* ordered Mg1.5Hg0.5Tl (space group P6_3/mmc): r2SCAN net magnetization 0.00 μB/atom